Calculated properties

palladium silicide [P6_3/mmc] (at a pressure of 6 GPa) was studied in DFT-PBEsol, where its calculated bandgap energy equals 0.00 eV. In experiments on Pd2Si (P-62m) at ambient pressure, the band gap is 0 eV (a metal, no gap).
cubic tricesium hexafluoroaluminate (+2% uniaxial strain parallel to [111]) was studied in DFT-PBEsol (remark: without LO-TO splitting), where its ω_max(Γ) equals 547 cm-1.
bixbyite yttria was studied in DFT (LDA), where its calculated min. direct gap equals 4.009 eV. As measured, Y2O3 (Ia-3) has a band gap of 5.6 eV (approximate).
AlB5As6 [Pm] was studied in rev-vdW-DF2, where its shortest As nearest-neighbour distance equals 2.051 Å and its maximum first-shell As–neighbour separation r_max equals 2.378 Å.
Within optB88-vdW, ordered W0.75Mo0.25S1.5Te0.5 [Pm] is found to have a calculated bandgap energy of 0.66 eV.
CrFe3O6 [R3] (biaxially strained by +2% in the (0001) plane) was studied in DFT-r2SCAN, where its total magnetic moment per atom equals 0.20 μ_B/atom.
WV3N4 [P-3m1] was studied in DFT-PBEsol, where its N(E) within ~0.2 eV of E_F equals 0.321 states/eV per atom.
ordered In0.5Al0.5N [P3m1] was studied in GW (G₀W₀@LDA), where its calculated bandgap energy equals 2.02 eV. Experiment gives In0.5Al0.5N (alloy, wurtzite, P63mc) an optical gap of 2.56 eV (film, sputtered on sapphire, degenerate n-type 10^20-10^21 cm-3, Burstein-Moss shifted).
Within DFT-PBEsol, ordered In0.25Ga0.5Al0.25Sb [Pmm2] (at a pressure of 4 GPa) is found to have a volume of 28.1 Å^3/atom.
InBNP [P-6m2] was studied in PBE+D3(BJ), where its bulk modulus B_0 equals 68 GPa.
Within DFT-r2SCAN, SrHf5 [P2/m] is found to have an E_form of 0.40 eV atom⁻¹.
YSc2N3 [P2_1/m] was studied in PET-OMat-S (machine-learned potential), where its isotropic shear modulus μ (Hill approximation) equals 132.5 GPa, its polycrystalline Young's modulus (Hill) equals 316.9 GPa, its isotropic Poisson ratio (VRH) equals 0.196, its speed of sound (longitudinal, polycrystalline) equals 8.502 km s⁻¹, its isotropic aggregate V_S equals 5.228 km s⁻¹ and its elastic Debye temperature θ_D equals 738.0 K.